Computed values

## RbCaInBr6 (space group P-31c, #163)
r2SCAN+rVV10 shifted to the HSE06 gap results
optical absorption edge at 1 μm⁻¹ (direct transitions only): 4.24 eV
computed energy difference ΔE (absorption onset minus band gap): 0.12 eV
optical absorption edge at 10 μm⁻¹ (direct transitions only): 4.45 eV
coefficient of direct absorption for 589 nm light: 0.00 per μm
ideal solar cell efficiency η (thickness L = 0.5 μm, direct absorption): 0.0 %

## Na2PdP2O7 (space group C2/c, #15)
r2SCAN shifted to the HSE06 gap results
optical absorption edge at 1 μm⁻¹ (direct transitions only): 3.90 eV
computed energy difference ΔE (absorption onset minus band gap): 0.20 eV
optical absorption edge at 10 μm⁻¹ (direct transitions only): 5.58 eV
coefficient of direct absorption for 589 nm light: 0.00 per μm
ideal solar cell efficiency η (thickness L = 0.5 μm, direct absorption): 0.1 %